Compound & Case & Method & Remark & Initial-state O 1s core-level binding energy shift relative to the O average in the defect-free film [eV] & O 1s binding energy shift without final-state effects, relative to the same atom in the absence of the defect [eV] \\
\hline
amorphous 2:3:1 indium-gallium-zinc oxide & O atom (bonded to 2 In and 2 Ga; 3.59 Å from the defect) at interstitial H (charge -1; as a hydroxyl; nearest metals Ga at 2.4 Å, Zn at 2.6 Å, In at 2.8 Å, Ga at 3.0 Å and Ga at 3.1 Å) & r2SCAN meta-GGA & not checked against measurements; a learned potential made the glass; metals trap two of the electrons, and in HSE06 such forms are almost never as stable as charge +1; includes a lasting rearrangement of the glass; without the cell's charged background, about 0.2 eV higher per unit of positive charge; with the core hole its sign may differ & 0.40 & -0.05 \\
amorphous InGaO_x (In/Ga = 2/1) & O atom (bonded to 3 In and 1 Ga; 3.49 Å from the defect) at interstitial H (charge -1; as H on metal; nearest metals In at 1.8 Å, In at 1.8 Å, Ga at 3.0 Å, Ga at 3.1 Å and In at 3.3 Å) & r2SCAN meta-GGA & not checked against measurements; a learned potential made the glass; usually not the lowest form at this charge; without the cell's charged background, about 0.2 eV higher per unit of positive charge; with the core hole its sign may differ & 0.63 & 0.10 \\